{"compound": "In3Te4", "space_group": "P-43m", "method": "r²SCAN+rVV10", "normalized first moment of the occupied Te 5p projected density of states about EF [eV]": -3.85}